compound	system	theory	remark	formation energy relative to the unstrained crystal at -1.5% hydrostatic volume strain, charge -2, Fermi energy at the valence band edge [meV]	formation energy relative to the unstrained crystal at +1.5% hydrostatic volume strain, charge -2, Fermi energy at the valence band edge [meV]	change in defect formation energy at -2% biaxial strain in the (001) plane for charge state -2, with the Fermi level at the VBM [meV]	change in defect formation energy at +2% biaxial strain in the (001) plane for charge state -2, with the Fermi level at the VBM [meV]	ΔE^f (q = -2, E_F = E_v, σ ∥ [100], ε = -1%) [meV]	ΔE^f (q = -2, E_F = E_v, σ ∥ [100], ε = +1%) [meV]
monoclinic zirconium dioxide	Mn_Zr, most stable configuration of each charge state	HSE06	the supercell may bias an open shell's anisotropy; not checked against measurements	76	-52	305	-228	87	-88